We ran DFT (r2SCAN) on a Zn atom (bonded to 4 O; 3.40 Å from the defect) at an O vacancy holding two H (charge 0; as two H on metals; the missing O was bonded to 2 In and 1 Zn; nearest metals In at 2.1 Å, In at 2.5 Å, Zn at 2.5 Å, Zn at 2.6 Å and Zn at 3.7 Å) in a-InGaZnO4 at a low density of 4.75 g/cm³ (remark: not checked against measurements; a learned potential made the glass; with the core hole its sign may differ) and found that its initial-state ΔBE(Zn 1s) vs. the Zn mean in the defect-free film is 0.23 eV and its initial-state zinc 1s core-electron binding energy minus that of the same atom without the defect is 0.15 eV.